C2H2/Ru(10-11); RPBE//rev-vdW-DF2 (remark: the same calculation in rev-vdW-DF2 missed its lab check); adsorption energy E_ads (negative = bound) -2.61 eV; ΔE_form (ref. CH4(g) and H2(g)) 1.92 eV
bare W(110) slab, pentakis(dimethylamido)tantalum adsorbed, in-plane cell area 1.13 nm²; transition-state theory on r²SCAN+rVV10 (remark: the adsorbed molecule has a nearly broken bond); Arrhenius activation energy for molecular desorption (250 °C) 2.68 eV; log10 of the pre-exponential factor for molecular desorption in s⁻¹ at 250 °C 22.4; log10 of the rate constant for non-dissociative desorption in s⁻¹ at 150 °C -9.5; log10 of the rate constant for non-dissociative desorption in s⁻¹ at 250 °C -3.4; log10 of the rate constant for non-dissociative desorption in s⁻¹ at 350 °C 0.8; log10 of the rate constant for non-dissociative desorption in s⁻¹ at 450 °C 3.7
interstitial H in a non-crystalline In-Ga-Zn mixed oxide (In:Ga:Zn = 3:2:1 by moles of metal), realization no. 8 of the 174-atom cell; r2SCAN (remark: a learned potential made the glass; not checked against measurements; the RPA puts such levels lower in energy; the trap may ionise in a larger cell); trap depth below E_C of the (+1/-1) level, with the energetically preferred site taken for each charge -0.71 eV
amorphous Si3N4 with 4.3 NH2 and 4.3 NH per nm², reaction N-H* + Ru(PhEt)(Et-chd) → N-Ru(Et-chd)(PhEt·H)* (Ru(PhEt)(Et-chd) = (1-ethyl-1,4-cyclohexadiene)(ethylbenzene)ruthenium), 1.16 nm² cell; ωB97M-V//r²SCAN+rVV10 (remark: r2SCAN+rVV10 missed its lab check on barriers; a lower path may exist; crowded by its periodic images; its edge-sharing tetrahedra may be unusually reactive; one patch of a glass that a learned potential made; the reference surface relaxed to a lower form; the slab has a lower form); energy of the transition state with respect to the separated reactants 1.29 eV
Si3N4 on Si(001), N atom (bonded to 4 Si at 1.79 to 1.97 Å; 1.9 Å into the amorphous Si3N4 from the interface) in a stack; PBEsol ΔSCF on HSE06 geometries (remark: atoms' shifts narrowly missed their lab check; one small model of the interface); N 1s binding energy shift relative to the average inside the amorphous Si3N4 1.23 eV; initial-state contribution to the N 1s core-level shift relative to the mean line inside the amorphous Si3N4 1.75 eV; final-state term of ΔE_B(N 1s) relative to the mean line inside the a-Si3N4 -0.52 eV
reactant complex of the gas-phase ligand exchange CuCl + Al(N(CH3)2)3 → Cu(N(CH3)2) + Al(N(CH3)2)2Cl, spin multiplicity 1; PBE0-D3(BJ)//ωB97X-D3(BJ) (remark: not checked against measurements); enthalpy minus the summed enthalpies of the isolated reactants, all at 298 K -170.5 kJ/mol
Lu-doped wurtzite AlN with Lu on 33.3% of cation sites, (0001) film, equibiaxial strain +3%, one SQS realization (Al32Lu16N48), lowest unconstrained path found for polarization switching in 48 f.u.; HSE06 on r²SCAN+rVV10 geometries; calculated band gap (at the transition state) 3.58 eV
pristine AlN (10-10) facet, C atom (bonded to H and 2 C) of intact adsorbed acetylacetone (enol), θ = 1.08 nm⁻²; r²SCAN on r²SCAN+rVV10 geometries (remark: at best metastable, as a reacted form is lower); ground-state q_Bader(C) 0.03 e; final-state Bader charge of C, including the core-hole charge -1.22 e; extra electrons in the adsorbate's Bader volumes with the core hole relative to the ground state (overestimate of charge transfer) 0.21
3C-SiC (F-43m) with Sb on 3.12% of the C sites (1.5×10²¹ cm⁻³), periodic array of neutral dopants, at the undoped r2SCAN lattice, no spin-orbit coupling; TASK on r²SCAN geometries (remark: the same calculation in HSE06 missed its lab check); electron optical mass 0.343 m_0; Drude plasma frequency 2.46 eV
electron-induced heterolytic cleavage of gas-phase CuS into the Cu cation and the S anion; PBE0-D3(BJ)//ωB97X-D3(BJ) (remark: not checked against measurements); thermodynamic energy threshold E_thr at 0 K 8.80 eV
bixbyite In2O3, N_O–V_In center, charge +4, C1 symmetry, local vibrational mode: the 6th highest of 6 found about its light atoms, mostly of atoms other than the defect's N; r2SCAN (remark: its lab check passed, but had no case like this; further local modes may be missing); harmonic wavenumber shift Δν for ¹⁵N-for-¹⁴N substitution at the defect's nitrogen atom -1.4 cm-1
the gas-phase reaction MoOF4 + Si(NH2)4 → Mo(NHSi(NH2)3)(OH)F4, second reactant: a molecular model of an amino group; surface modeled: silicon nitride; PBE0-D3(BJ)//ωB97X-D3(BJ) (ωB97X-V for some structures) (remark: not checked against measurements; a species has a lower, rearranged form); ΔH_rxn at 298 K 24.9 kJ/mol
fragmentation of a free IrH molecule into the Ir⁻ anion and atomic hydrogen upon electron capture; PBE0-D3(BJ)//ωB97X-D3(BJ) (remark: not checked against measurements); thermodynamic energy threshold E_thr at 0 K 1.55 eV
α-cristobalite SiO2(101) with 4.9 F per nm², etch step (*O)SiF3 + H(g) → *OH + SiF3(g) (H• breaking the last Si-O back bond, from the O side; once the site has reacted with 2 HF), 1.63 nm² cell; r²SCAN+rVV10 (remark: charges from the smooth valence density); net atomic charge of the reacting Si in the TS from Bader analysis 2.97 e; net atomic charge of the reacting O in the TS from Bader analysis -1.39 e; net atomic charge of the reacting H in the TS from Bader analysis 0.11 e
rock-salt TiC [Fm-3m], Sc on Ti's site; PBEsol (remark: not checked against measurements); defect relaxation volume 4.0 Å3; slope of the defect formation energy versus biaxial strain in the (001) plane (tensile positive) -103 meV/%; strain coefficient of the formation energy for uniaxial stress along [100], tension positive -42 meV/%
N vacancy near the interface of SiO2 on the polar faces of GaN, 3.9 Å into the GaN from interface 1, the Ga face, (0001), of GaN against SiO2, total charge +2, reaction: H in the N vacancy → the vacancy + H on a nearby anion; r²SCAN + harmonic transition-state theory (remark: one path at one site in one model; only H's modes are counted; no tunnelling; not checked against measurements); deuterium kinetic isotope effect (k_H/k_D) on the forward rate constant at 125 °C 1.2; deuterium kinetic isotope effect (k_H/k_D) on the forward rate constant at 400 °C 1.3; kinetic isotope effect on the reverse rate constant, k_H/k_D, at 125 °C 4.4; kinetic isotope effect on the reverse rate constant, k_H/k_D, at 400 °C 2.6